orthorhombic perovskite YInO$_{3}$, (100) facet, 11.6 Å thick film
functional: MS0
electron affinity χ: 3.6 eV

Bi$_{4}$SSe$_{5}$ (Cm)
functional: PET-MAD-S 1.6+D3(BJ) (machine-learned potential)
isotropic shear modulus μ (Hill approximation): 18.99 GPa
E$_{Hill}$: 48.12 GPa
highest Gamma-point phonon wavenumber of the calculated cell: 232.6 cm-1
ν$_{VRH}$: 0.267

MoSTe (Imm2), nanosheet, 2L
functional: r2SCAN
ionisation energy: 5.1 eV

Fe$_{15}$GaAl$_{4}$ (P4/mmm), Os$_{Fe}$ defect (site 3 of 6), doped with 6.67% osmium
functional: r2SCAN
a-axis length: 3.651 angstrom
average distance from the impurity site to the 12 nearest atoms: 2.636 angstrom
change in cell volume per atom: 1.800 %

Cu2GeS3 (Imm2), P substituting for S (next to 3 Cu and 1 Ge), 1 in 15
functional: r2SCAN
substitution energy E$_{sub}$: 1.1 eV

Mo$_{3}$Rh$_{5}$ (Amm2), Rh$_{Mo}$ (q = 0) defect (site 3 of 3), 32-atom host supercell
functional: HSE06
density of states within about 0.4 eV of the Fermi energy: 0.581 states/eV per atom

TiCoNiZn (I$\bar{4}$m2)
functional: PBEsol
density of states within about 0.4 eV of the Fermi energy: 0.550 states/eV per atom

Rh2CoAl3 (P4/mmm), neutral Al vacancy (14-fold site), 24-atom cell, from the pure elements
functional: HSE06
remark: doubtful: it includes the strain energy of another functional's geometry
defect formation energy: 3.5 eV